[transition-state theory on rev-vdW-DF2//r2SCAN+rVV10 (no better than guessing on published processes)] bare TiN(100) versus amorphous SiO2 with 4.1 OH per nm², initial uptake of (benzene)(1,3-cyclohexadiene)ruthenium after the inhibitor (dimethylamino)trimethylsilane (100 Pa; a full layer wherever it stays), precursor at 10 Pa (remark: this method missed its lab check on sticking probabilities; first steps on ideal surfaces, not a film's selectivity; one patch of a glass that a learned potential made; the limits are for a further step that takes 1 s or no time; the slab has a lower form; this approach missed its lab check on selectivity; uptake on SiO2 is rough; uptake on TiN(100) may be too high): lower limit of log10 of the uptake rate on TiN(100) over that on SiO2 (150 °C) = 41.9, lower limit of log10 of the uptake rate on TiN(100) over that on SiO2 (250 °C) = 34.9, upper limit of log10 of the uptake rate on TiN(100) over that on SiO2 (150 °C) = 51.6, upper limit of log10 of the uptake rate on TiN(100) over that on SiO2 (250 °C) = 45.4